According to optB88-vdW//rev-vdW-DF2, adsorbed atomic Cl on Si-terminated TaSi2(10-12) precovered with 15.7 × 10¹⁴ F atoms/cm² (lateral cell area: 1.53 nm²) (remark: the same calculation in rev-vdW-DF2 missed its lab check on clean surfaces; the surface itself rearranges; the layer rearranges into a lower form than its reference; the search may have missed a lower arrangement of the layer; may include a further rebuilding of the surface) has an adsorption energy (negative if bound) of -2.71 eV and a change in adsorption energy from the clean surface (positive if weaker) of 0.86 eV.
At the RPBE level, CO adsorbate on the clean (110) surface of niobium (adsorbed as the whole molecule, 0.81 per square nanometre) (remark: the same calculation in r2SCAN+rVV10 missed its lab check) shows an adsorption energy (negative if bound) of -2.08 eV.
According to r2SCAN+rVV10, NiCp2 adsorbed on bare Mo(110) (coverage 0.89 per nm², intact) (remark: this method missed its lab check; partly dissociated, with a bond stretched by over 18%; at best metastable, as a reacted form is lower in r2SCAN+rVV10) has an adsorption energy (negative if bound) of -5.18 eV.
At the RPBE//rev-vdW-DF2 level, CH3/RuAl(100) (Al termination, PF3 precoverage 1.9 nm⁻²) (lateral cell area: 1.07 nm²) (remark: the same calculation in rev-vdW-DF2 missed its lab check on clean surfaces) shows an adsorption energy (negative if bound) of -1.82 eV and a change in adsorption energy from the clean surface (positive if weaker) of 0.21 eV.
At the optB88-vdW//rev-vdW-DF2 level, N2H4 adsorbed on the Ru(10-15) surface with 1.8 preadsorbed acetylacetonate ligands per nm² (1.69 nm² cell, acac: acetylacetonate) (remark: the same calculation in rev-vdW-DF2 missed its lab check on clean surfaces) shows an adsorption energy (negative if bound) of -2.45 eV.
According to optB88-vdW//rev-vdW-DF2, H2 adsorbed on Al-terminated Al3Ta(110) precovered with 8.6 Cl per nm² (lateral cell area: 1.4 nm²) (remark: the same calculation in rev-vdW-DF2 missed its lab check on clean surfaces; the surface itself rearranges; the layer has a lower arrangement that the search missed; may include a further rebuilding of the surface) has an adsorption energy (negative if bound) of -0.09 eV and a change in adsorption energy from the clean surface (positive if weaker) of -0.02 eV.
According to r2SCAN+rVV10, pyridine adsorbed on α-cristobalite SiO2(101) with 4.9 NH2 per nm² (coverage 0.61 per nm², intact) (remark: not checked against measurements; the surface is metastable, as it has a lower form) has an adsorption energy (negative if bound) of -0.54 eV.
At the RPBE//rev-vdW-DF2 level, SiH3N(CH3)2 adsorbed on Si-terminated IrSi(011) (axes b < a < c) precovered with 2.5 CH2CHCH2 per nm² (lateral cell area: 1.57 nm²) (remark: the same calculation in rev-vdW-DF2 missed its lab check on clean surfaces; the layer rearranges into a higher form than its reference, and a lower one may exist; it may split as it lands) shows an adsorption energy (negative if bound) of 1.34 eV.
At the r2SCAN+rVV10 level, acetic acid adsorbed on InP(100)-(2×2), ending in P dimers with one H each (adsorbed as the whole molecule, 0.72 per square nanometre) (remark: not checked against measurements) shows an adsorption energy (negative if bound) of -0.76 eV.
According to ωB97M-V//r2SCAN+rVV10, W(CO)6 on mono-F-terminated Si(100)-(2×1), both dimer atoms carrying one F each (adsorbed as the whole molecule, 0.85 per square nanometre) (remark: not checked against measurements) has an adsorption energy (negative if bound) of -0.71 eV.
According to RPBE-D3//r2SCAN+rVV10, ZnEt2 adsorbed on bare anatase TiO2(001) (adsorbed as the whole molecule, 0.78 per square nanometre) (remark: not checked against measurements; the real surface's reconstruction is left out; the surface is metastable, as it has a lower form; at best metastable, as a reacted form is lower in r2SCAN+rVV10; a bond of the surface opens) has an adsorption energy (negative if bound) of -1.07 eV.
At the rev-vdW-DF2 level, Mo(CO)6 adsorbed on Si-terminated tetragonal MoSi2(112) precovered with 4.8 CH3 per nm² (1.65 nm² cell) (remark: this method missed its lab check on clean surfaces) shows an adsorption energy (negative if bound) of -0.32 eV.
At the ωB97M-V//r2SCAN+rVV10 level, SiH(NMe2)3 adsorbed on bare wurtzite ZnO(10-10) (adsorbed as the whole molecule, 0.75 per square nanometre) (remark: not checked against measurements; partly dissociated, with a bond stretched by over 18%; at best metastable, as a reacted form is lower in r2SCAN+rVV10) shows an adsorption energy (negative if bound) of -2.53 eV.
According to RPBE//rev-vdW-DF2, SiH3N(CH3)2 adsorbed on the Ti-precovered Si-terminated C54-TiSi2(111) surface (17.6 Ti/nm²) (lateral cell area: 1.36 nm²) (remark: the same calculation in rev-vdW-DF2 missed its lab check on clean surfaces; the program warned about an electronic state; an adsorbed state may be short-lived; it may split as it lands) has an adsorption energy (negative if bound) of -1.52 eV.
At the RPBE//rev-vdW-DF2 level, Rh(EtCp)(chd) adsorbed on Rh(111) precovered with 5.7 NH per nm² (1.57 nm² cell, chd: 1,3-cyclohexadiene) (remark: the same calculation in rev-vdW-DF2 missed its lab check on clean surfaces) shows an adsorption energy (negative if bound) of 0.42 eV.
According to HSE06-D3//r2SCAN+rVV10, CF2 on an AlN(10-10) slab terminated by one OH per top Al atom and one H per top N atom (adsorbed as the whole molecule, 1.08 per square nanometre) (remark: not checked against measurements; the surface is metastable, as it has a lower form; at best metastable, as a reacted form is lower in r2SCAN+rVV10) has an adsorption energy (negative if bound) of -0.45 eV.
At the r2SCAN+rVV10 level, SiMe3Cl adsorbed on fluorinated bixbyite In2O3(111), with 10.1 F per nm² (adsorbed as the whole molecule, 0.56 per square nanometre) (remark: not checked against measurements; one of several forms of this termination; at best metastable, as a reacted form is lower in r2SCAN+rVV10) shows an adsorption energy (negative if bound) of -0.92 eV.
At the rev-vdW-DF2 level, atomic I adsorbed on Si-terminated NbSi2(10-12) precovered with 16.9 Nb per nm² (1.53 nm² cell) (remark: this method missed its lab check on clean surfaces; the surface itself rearranges; the layer rearranges into a lower form than its reference; the layer is metastable) shows an adsorption energy (negative if bound) of -4.22 eV and a change in adsorption energy from the clean surface (positive if weaker) of -1.40 eV.
At the r2SCAN+rVV10//rev-vdW-DF2 level, AlCl3 on Al/Sc-terminated Al3Sc(111) with 5.2 preadsorbed I atoms/nm² (lateral cell area: 1.16 nm²) (remark: the same calculation in rev-vdW-DF2 missed its lab check on clean surfaces) shows an adsorption energy (negative if bound) of -1.04 eV.
At the optB88-vdW//rev-vdW-DF2 level, the Al(CH3)3/CoAl(110) adsorption system (Al/Co-terminated, 6.6 CH3/nm² preadsorbed) (lateral cell area: 0.91 nm²) (remark: the same calculation in rev-vdW-DF2 missed its lab check on clean surfaces) shows an adsorption energy (negative if bound) of -0.68 eV.
At the r2SCAN+rVV10//rev-vdW-DF2 level, CH3 adsorbed on Al-terminated θ-CuAl2(001) precovered with 3.8 (Cp) per nm² (1.83 nm² cell) (remark: the same calculation in rev-vdW-DF2 missed its lab check on clean surfaces; the surface itself rearranges; the search may have missed a lower arrangement of the layer) shows an adsorption energy (negative if bound) of -1.64 eV.
At the rev-vdW-DF2 level, SiHCl3_ad on the Si termination of tetragonal WSi2(112) already bearing F adatoms at an areal density of 14.5 nm⁻² (lateral cell area: 1.24 nm²) (remark: this method missed its lab check on clean surfaces; the surface itself rearranges; the layer rearranges into a lower form than its reference; the layer has a lower arrangement that the search missed; may include a further rebuilding of the surface) shows an adsorption energy (negative if bound) of -0.39 eV and a change in adsorption energy from the clean surface (positive if weaker) of 0.01 eV.
At the rev-vdW-DF2 level, Al(CH3CH(CH2)CH3)2Cl on the Al termination of NiAl(100) (remark: this method missed its lab check) shows an adsorption energy (negative if bound) of -2.26 eV and a formation energy (against Al(s), CH4(g), HCl(g) and H2(g)) of 1.74 eV.
According to r2SCAN+rVV10, EtSH adsorbed on fluorinated MgO(111), with 13.1 bridging F per nm² (adsorbed as the whole molecule, 1.09 per square nanometre) (remark: not checked against measurements) has an adsorption energy (negative if bound) of -0.26 eV.
According to ωB97M-V//r2SCAN+rVV10, InMe3 adsorbed on amorphous Si3N4 with 4.3 F and 4.3 NH per nm² (adsorbed as the whole molecule, 0.86 per square nanometre) (remark: not checked against measurements; one small patch, and a learned potential made the glass; the surface is metastable, as it has a lower form) has an adsorption energy (negative if bound) of -0.88 eV.
According to HSE06-D3//r2SCAN+rVV10, SiMe3(NMe2) adsorbed on hydroxylated monoclinic ZrO2(-111), with 2.3 terminal OH, 2.3 bridging OH and 2.3 H2O per nm² (adsorbed as the whole molecule, 0.75 per square nanometre) (remark: not checked against measurements) has an adsorption energy (negative if bound) of -0.92 eV.
According to RPBE-D3//r2SCAN+rVV10, CH4 adsorbed on 4H-SiC(000-1) with monolayer H termination of the top C atoms (adsorbed as the whole molecule, 1.02 per square nanometre) (remark: not checked against measurements) has an adsorption energy (negative if bound) of -0.15 eV.
According to optB88-vdW//rev-vdW-DF2, Ir(acac)3 adsorbed on Ir(211) precovered with 5.5 CO per nm² (1.82 nm² cell, acac: acetylacetonate) (remark: the same calculation in rev-vdW-DF2 missed its lab check on clean surfaces) has an adsorption energy (negative if bound) of -2.30 eV and a change in adsorption energy from the clean surface (positive if weaker) of 1.03 eV.
According to r2SCAN+rVV10, ClF3 on bare h-La2O3(0001) (adsorbed as the whole molecule, 0.83 per square nanometre) (remark: not checked against measurements; at best metastable, as a reacted form is lower in r2SCAN+rVV10) has an adsorption energy (negative if bound) of -1.98 eV.
At the HSE06-D3//r2SCAN+rVV10 level, adsorbed BCl3 on a hydroxylated α-Al2O3(0001) slab with 5.1 terminal OH and 5.1 bridging OH per square nanometre (adsorbed as the whole molecule, 0.73 per square nanometre) (remark: not checked against measurements; at best metastable, as a reacted form is lower in r2SCAN+rVV10) shows an adsorption energy (negative if bound) of -1.45 eV.
At the rev-vdW-DF2//r2SCAN+rVV10 level, EtSH adsorbed on GaN(10-10), with one NH2 on each top Ga and one H on each top N (adsorbed as the whole molecule, 1.01 per square nanometre) (remark: not checked against measurements) shows an adsorption energy (negative if bound) of -0.44 eV.
According to r2SCAN+rVV10//rev-vdW-DF2, CH3 adsorbed on Si-terminated CoSi2(111) precovered with 5.4 CH3 per nm² (lateral cell area: 1.12 nm²) (remark: the same calculation in rev-vdW-DF2 missed its lab check on clean surfaces; the surface itself rearranges; the layer rearranges into a lower form than its reference) has an adsorption energy (negative if bound) of -2.55 eV and a change in adsorption energy from the clean surface (positive if weaker) of -0.21 eV.